At the r2SCAN level, Ga4Au4La3 (Immm) shows a width of hyperbolic range of 0.00 eV and a mean interband ε2 from 800 to 2500 nm of 35.
According to r2SCAN, SnCo2Y2GeC (Cm) has a states at Fermi level with spin-orbit coupling of 0.46 per eV per atom.
According to r2SCAN, AlSrSi (P63/mmc) has a mean Bader basin volume (Sr) of 20.4 Å³, a mean Bader basin volume (Al) of 15.3 Å³ and a mean Bader basin volume (Si) of 39.0 Å³.
According to r2SCAN, Zn5Rh6Mo (Cmmm) has an electrons per atom (filled shells, Mo 4d) of 5.0, a band centre from the Fermi level (filled shells, Mo 4d) of -3.80 eV, an electrons per atom (filled shells, Rh 4d) of 8.6, a band centre from the Fermi level (filled shells, Rh 4d) of -2.53 eV, an electrons per atom (filled shells, Zn 3d) of 10 and a band centre from the Fermi level (filled shells, Zn 3d) of -6.99 eV.
According to r2SCAN, Ni2GaP (P21/c) has a colour CIELAB (L*) of 78, a colour CIELAB (a*) of -1, a colour CIELAB (b*) of 5 and a colour CIELAB (C*) of 6.
According to r2SCAN+rVV10, C14H10N8S2 (P-1) has an electrons per atom (filled shells, C 2p) of 2.8, a band centre from the valence band top (filled shells, C 2p) of -4.52 eV, an electrons per atom (filled shells, H 1s) of 0.7, a band centre from the valence band top (filled shells, H 1s) of -5.39 eV, an electrons per atom (filled shells, N 2p) of 3.2 and a band centre from the valence band top (filled shells, N 2p) of -4.65 eV.
At the r2SCAN level, IrRh9Mn2 (P4/mmm) shows a nearest neighbours (Mn–Rh) of 2.68 Å, a nearest neighbours (Rh–Ir) of 2.68 Å and a nearest neighbours (Rh–Rh) of 2.68 Å.
At the r2SCAN+rVV10 level, ZrSiTe4 (Cmc21) shows a shear modulus of 21.0 GPa, a Young's modulus of 51.0 GPa, a Poisson ratio of 0.21, a density of 5.95 g/cm³, a hydrostatic bulk modulus of 26.5 GPa and a universal anisotropy index of 1.1.
At the HSE06 level, SnBa2SbTe5 (Cmc21) shows a calculated band gap of 0.0 eV.
At the r2SCAN+U level, MnCoTl2Cl6 (P-1) shows a nearest neighbours (Co–Cl) of 2.45 Å, a nearest neighbours (Mn–Cl) of 2.52 Å and a nearest neighbours (Tl–Cl) of 3.28 Å.
According to r2SCAN+rVV10 shifted to the HSE06 gap, NbNaOCl4 (C2) has a refractive index at long wavelengths of 1.97, an electronic permittivity of 3.90, a refractive index at 589 nm of 2.06, a birefringence at long wavelengths of 0.127, a birefringence at 589 nm of 0.172 and a Abbe number of 14.
According to r2SCAN+U, Fe2BiSr3O9 (P-3m1) has a volume of 13 Å³ per atom.
According to r2SCAN shifted to the HSE06 gap, YKP2S6 (P-1) has a refractive index at 589 nm (at 49° from b) of 2.23, a refractive index at 589 nm (at 35° from a) of 2.32 and a refractive index at 589 nm (at 38° from c) of 2.45.
According to r2SCAN, In2PtPd8 (C2/m) has a calculated band gap of 0.0 eV.
At the r2SCAN+rVV10 level, AlPTe4 (P-42c) shows a bulk modulus of 18 GPa.
At the r2SCAN+U level, WCs2OF5 (I4mm) shows a magnetisation of 0.060 T.
At the r2SCAN level, SnZrMg14 (P-6m2) shows an electrons per atom (filled shells, Zr 4d) of 4.1, a band centre from the Fermi level (filled shells, Zr 4d) of -0.98 eV, an electrons per atom (filled shells, Sn 5s) of 1.8, a band centre from the Fermi level (filled shells, Sn 5s) of -7.47 eV, an electrons per atom (filled shells, Sn 5p) of 4.2 and a band centre from the Fermi level (filled shells, Sn 5p) of -2.85 eV.
According to r2SCAN+rVV10, the 121Sb Mössbauer resonance in FeY6Sb2 (P-62m) has an isomer shift against InSb (Sb) of 1.78 mm/s, a quadrupole coupling (Sb) of 0.92 mm/s, a field gradient Vzz (Sb) of -2.10 ×10²¹ V/m² and a field gradient's asymmetry (Sb) of 0.00.
According to r2SCAN, Al5CuPtCa (Imm2) has a unscreened plasma energy of free electrons of 5.15 eV, a least unscreened plasma energy over polarisations of 4.70 eV, a lowest plasmon of 15.07 eV, a sunlight absorbed by an opaque piece of 38 %, a daylight through a 10 nm film of 16 % and a width of hyperbolic range of 0.00 eV.
According to r2SCAN, Y4BaSi3O13 (P63) has an electrons per atom (filled shells, O 2p) of 5.1 and a band centre from the valence band top (filled shells, O 2p) of -2.37 eV.
At the r2SCAN level, Al9Ca2Sr3 (R-3m) shows an absorption of a small sphere in water (400 to 700 nm) of 15 μm²/μm³ and an absorption of a small sphere in water (700 to 1350 nm) of 5.6 μm²/μm³.
According to r2SCAN + SOC, C19H15ClN2O (P-1) has a valence spin splitting of 0.00 meV, a valence spin splitting coefficient α of 0.00 eV Å, a conduction spin splitting of 0.00 meV and a conduction spin splitting coefficient α of 0.00 eV Å.
At the r2SCAN+U+rVV10 level, MnCoCsCl6 (C2) shows a hole mass (at 12° from a) of 16 m_e and a hole mass (along b) of 18 m_e.
According to r2SCAN, Ga2Ag7 (P-31m) has a reflectance (450 nm) of 74 %, a reflectance (550 nm) of 76 %, a reflectance (633 nm) of 81 % and a reflectance (650 nm) of 81 %.
According to r2SCAN+rVV10 shifted to the HSE06 gap, PuCe2Rb3Se6 (C2/m) has a refractive index at long wavelengths of 2.07, an electronic permittivity of 4.28, a refractive index at 589 nm of 2.14, a birefringence at long wavelengths of 0.124, a birefringence at 589 nm of 0.153 and an onset of direct absorption at 1 per μm of 2.79 eV.
At the r2SCAN level, GaFeGe (Fddd) shows a bulk modulus of 84 GPa.
According to r2SCAN, Au4CaSb (F-43m) has a wavelength (dip in reflectance) of 540 nm and a reflectance (dip in reflectance) of 50 %.
At the r2SCAN level, LaRuRhSi2 (I-4m2) shows a nearest neighbours (Rh–Si) of 2.39 Å, a nearest neighbours (Ru–Si) of 2.39 Å and a nearest neighbours (La–Si) of 3.26 Å.
At the r2SCAN level, TaNbRh2 (P4/mmm) shows a mean interband ε2 from 800 to 2500 nm of 22.
At the r2SCAN+rVV10 level, C16H13Br2ClN2O3 (P21) shows a field gradient Vzz (Cl) of 35.3 ×10²¹ V/m², a field gradient's asymmetry (Cl) of 0.10, a quadrupole coupling size (Cl) of 69.8 MHz and a highest NQR line (Cl) of 35.0 MHz.
At the r2SCAN level, Ir2WTi3 (P4/mmm) shows an interband ε2 (0.5 eV) of 57, an interband ε2 (0.75 eV) of 49, an interband ε2 (1 eV) of 43, an interband ε2 (1.25 eV) of 41, an interband ε2 (1.5 eV) of 45 and an interband ε2 (2 eV) of 27.
According to r2SCAN, MnP-type platinum monosilicide has a mean interband ε2 from 800 to 2500 nm of 13.